Calculated properties

amorphous Nb0.8Hf0.2O1.75N0.44 on GaN by r2SCAN (remark: a learned potential made the glass) -> insulator density 4.977 g/cm³, insulator's optical permittivity 4.921